AM05 gives monoclinic Co6 Hf1 Si6 Zr2 [C2/m] a density of states within about 0.4 eV of the Fermi level of 0.588 states/eV per atom.
PBE+SOC gives ZrCo6Ge6 [P6/mmm] (-1.6% biaxial strain in the (11-20) plane) a density of states within about 0.4 eV of the Fermi level of 0.656 states/eV per atom.
PBEsol gives orthorhombic TiNiSi ((001) plane strained biaxially by -1.5%) a density of states within about 0.4 eV of the Fermi level of 0.512 states/eV per atom, an energy relative to the unstrained cell of 6.724 meV/atom and a mean in-plane stress, positive in tension of -5.471 GPa.
PBE gives monoclinic Mo3 N8 W5 [C2/m] (ε = +2.4% along [001], all other strain components zero) a density of states within about 0.4 eV of the Fermi level of 0.466 states/eV per atom, an energy relative to the unstrained cell of 13.72 meV/atom and a uniaxial stress, positive in tension of 17.94 GPa.